First-principles data

Calculations on HI* on Al/Rh-terminated RhAl(110) with rev-vdW-DF2 (remark: this method missed its lab check; some starts fell apart, so it may be short-lived) yield an adsorption energy, with more negative values meaning stronger binding of -0.65 eV. Calculations on the (110) surface of fluorite PtAl₂ with one O adatom per cell (surface cell area 148 Å²) with PBEsol + Boltzmann transport (remark: the same calculation in r2SCAN missed its lab check on pure metals) yield a complement of the specularity parameter, 1 - p (0 for specular scattering) of 0.526, an excess resistivity × film thickness per surface, thick-film limit, mean over current directions of 7.63 μΩ cm nm, a thickness-normalized surface resistivity contribution, Δρ·t per surface, thick film, [1-10] current direction of 6.99 μΩ cm nm, a thickness-normalized surface resistivity contribution, Δρ·t per surface, thick film, [001] current direction of 8.27 μΩ cm nm, an effective diffuse-scattering area per defect of 24.9 Å² and a Δ(ρt) relative to the clean surface, per defect per nm² of 3.62 μΩ cm nm.